crystal & space group & system & method & remark & result & experiment \\
\hline
Mn2Fe2PtNi3 & Amm2 & +1% uniaxial strain along [100] & WC & - & magnetic moment 1.79 μB/atom & - \\
InAlB2N4 & P3m1, no. 156 & - & GGA-PBEsol & - & volume 9.2 Å³/atom & - \\
InAl3N4 & P3m1 & - & HSE06@PBE & - & computed smallest direct gap 2.582 eV & - \\
NbVReWS8 & Pmm2, no. 25 & - & r2SCAN+rVV10 & - & density of states within about 0.4 eV of the Fermi level 0.496 states/eV per atom & - \\
TiSiO4 & C2 & - & SevenNet-0 (machine-learned potential) & - & volume 20.9 Å³/atom & - \\
TiWO5 & Amm2 & +4.5% uniaxial strain along [001] & PET-OMat-S (machine-learned potential) & - & volume 13.8 Å³/atom & - \\
NaNiMo2O8 & P2/c, no. 13 & - & r²SCAN & - & magnetic moment 0.25 μB/atom & - \\
zinc-blende ZnS & - & +2% biaxial strain in (111), no Poisson relaxation & HSE & - & computed smallest direct gap 2.676 eV & unstrained ZnS (sphalerite, F-43m): band gap 3.54 eV (298 K) \\
HfV4C3 & P63/mmc & -2% uniaxial strain along [0001] & GFN1-xTB (tight binding) & doubtful: it relaxed to a cell whose proportions differ from the given one's by over 8% & energy relative to the unstrained cell 2.374 meV/atom; uniaxial stress, positive in tension -3.930 GPa & - \\
KNaMnF4 & I4mm, no. 107 & - & PW91 & - & largest spin moment on one atom 4.493 μB & - \\
SrBaRu2O6 & Fm-3m, no. 225 & - & GGA-PBE & - & volume 12.9 Å³/atom & - \\
BaSrMn2O6 & P-6m2 & spins alternating (0001) planes & r²SCAN & - & computed smallest direct gap 2.775 eV & - \\